DFT results

Au2Cu, (001)-cut slab, thickness of about 11 Å, with substitution of the outermost Au by Zn | HISS | density of states within about 0.2 eV of the Fermi energy 0.238 states/eV per atom
MgNiSn2 (space group Cmmm) | DFT (PBEsol) | incompressibility 71 GPa
Al3As7Ga4 (space group Imm2), silicon dopant on an arsenic site (site 4 of 7), sublattice concentration 1/14 | DFT-LDA (remark: doubtful: it includes the strain energy of another functional's geometry) | ΔE_sub 1.41 eV
Al2Cu4ScZn (space group P4/mmm) | vdW-DF-cx | density of states within about 0.4 eV of the Fermi energy 0.387 states/eV per atom
AgBaPdSr (space group C2) | DFT (PBEsol) | density of states within about 0.4 eV of the Fermi energy 0.518 states/eV per atom | modulus of rigidity (Hill average) 15.98 GPa | Young's modulus (Voigt–Reuss–Hill average) 41.35 GPa | ν (Hill average) 0.293 | aggregate compressional wave velocity V_P 2.986 km s⁻¹ | shear sound speed (polycrystalline) 1.615 km s⁻¹
ordered In0.8Al0.2As0.2Sb0.8 (space group Cm) | rSCAN | calculated energy band gap 0.00 eV
dicalcium silicate (space group C2/c), (001) facet, thickness t = 14.9 Å | DFT (PBEsol) | VBM depth below vacuum 6.59 eV
Ni6Zn2C (space group P4/mmm) | HSEsol | density of states within about 0.4 eV of the Fermi energy 0.242 states/eV per atom
IrNiScTi (space group F-43m), (110) facet, thickness t = 10.9 Å | DFT (r2SCAN) | γ_surf 1.55 J m-2
GaSr4Zn3 (space group Pmm2), neutral vacancy on the zinc sublattice (site 3 of 3), 32-atom simulation cell, with respect to the elemental phases | hybrid DFT (HSE06) (remark: doubtful: it includes the strain energy of another functional's geometry) | E_form 0.67 eV
F6K2Ru (space group P-3m1), neutral vacancy on the potassium sublattice, simulation box of 27 atoms | DFT (r2SCAN) (remark: doubtful: the cells may be in different spin or electronic states, so their differences needn't come from the stated change) | density of states within about 0.4 eV of the Fermi energy 0.210 states/eV per atom
Y4IrIn (space group F-43m), Ag substituting for Ir, 1 in 4 | DFT (r2SCAN) | a 13.76 Å | mean dopant–neighbour distance over the 6 closest atoms 2.962 Å | lattice volume change on a per-atom basis 1.563 %
Sr4Cr3O10 (space group I4/mmm) | DFT (r2SCAN) (remark: not the ground state) | density of states within about 0.4 eV of the Fermi energy 0.445 states/eV per atom | spin polarisation in the vicinity of the Fermi level 99.96 % | maximum local spin moment 1.816 μ_B
NiSn2 (space group Fm-3m), neutral nickel self-interstitial, simulation box of 24 atoms | DFT-LDA | density of states within about 0.4 eV of the Fermi energy 0.446 states/eV per atom
InNi4Sb (space group Cmcm), (010) facet, thickness t = 8.7 Å | DFT (PBEsol) | density of states within about 0.2 eV of the Fermi energy 0.842 states/eV per atom
AlNi4 (space group I4/m), (001) facet, thickness t = 5.3 Å | DFT (r2SCAN) | density of states within about 0.2 eV of the Fermi energy 1.495 states/eV per atom
FeGa2Al6, (10-10) film, about 12 Å thick (on the ordered crystal's own axes), with Tl for the outermost Al | DFT (PBEsol) | density of states within about 0.2 eV of the Fermi energy 0.401 states/eV per atom | spin polarisation in the vicinity of the Fermi level -1.26 % | maximum local spin moment 0.450 μ_B
Sc2CrPt9 (space group P4/mmm), neutral B interstitial, 24-atom cell | DFT (r2SCAN) | largest displacement of a host atom 0.117 Å
ordered GaP0.5Sb0.5 (space group I-42d), germanium dopant on a phosphorus site, sublattice concentration 1/10 | DFT (PBEsol) | calculated largest energy gap near the Fermi level 0.706 eV | calculated HOMO-LUMO gap 0.000 eV
zinc-blende cadmium telluride, ruthenium dopant on a cadmium site, sublattice concentration 1/16 | DFT (PBEsol) | M_tot per cell 1.978 μ_B | maximum local spin moment 1.080 μ_B
Nb4ZnSnC2 (space group P-6m2) | DFT (PBEsol) | volume per atom 14.9 Å^3/atom
tin monosulfide (space group P4/nmm), (001) facet, thickness t = 5.7 Å | DFT (r2SCAN) | calculated minimum direct band gap 1.826 eV [experiment: bulk SnS (orthorhombic, Pnma): smallest direct gap 1.3 eV]
ordered MoS0.5SeTe0.5, phosphorus dopant on a selenium site (site 2 of 2) in a sheet, sublattice concentration 1/12 | DFT-LDA | calculated largest energy gap near the Fermi level 0.891 eV | calculated HOMO-LUMO gap 0.103 eV
Sr4Te3Se5 (space group P1) | rev-vdW-DF2 (remark: doubtful: it includes the strain energy of another functional's geometry) | energy relative to the composition-weighted average of SrSe2 and SrTe2 in their C2/c forms -1.619 meV per atom
MoWVReTe8 (space group Cm) | r²SCAN+rVV10 | mass per unit volume 8.326 g/cm³ | ⟨d_NN⟩ 2.701 Å | a 28.94 Å | cell parameter along the b axis 3.534 Å | unit cell dimension c 6.136 Å | β (conventional cell) 102.2 deg
ordered Sn0.125Si0.375Ge0.5C (space group Fmm2) | hybrid DFT (HSE06) | average distance d_avg from Sn to the 4 nearest atoms 2.116 Å
SiGe7 (space group Cm) | BLYP | density of states within about 0.4 eV of the Fermi energy 0.054 states/eV per atom | alloy formation energy referenced to the P63/mmc phases of silicon and germanium 13.18 meV per atom
Mg2AgInSe4 (space group I-42m) | DFT (PBEsol) | C33 58.34 GPa | C44 20.25 GPa | ν (Hill average) 0.371 | aggregate compressional wave velocity V_P 3.894 km s⁻¹ | shear sound speed (polycrystalline) 1.764 km s⁻¹ | Debye temperature (elastic) 198.1 K
Hf2ScZn9, (100)-cut slab, about 8 Å thick, orientation given in the ordered crystal's axes, with mercury in place of the outermost zinc | DFT (r2SCAN) | density of states within about 0.2 eV of the Fermi energy 0.682 states/eV per atom
AsNPt (space group P2_13) | DFT (PBEsol) | volume per atom 13.2 Å^3/atom
Al2BGaN4 (space group I-4) | r²SCAN+D3(BJ)-ATM | electron effective mass m* 0.45 m_e
Cd2MgSSe2 (space group Cmc2_1), tellurium dopant on a selenium site, sublattice concentration 1/12 | evGW0@PBEsol | calculated largest energy gap near the Fermi level 2.234 eV | calculated HOMO-LUMO gap 2.234 eV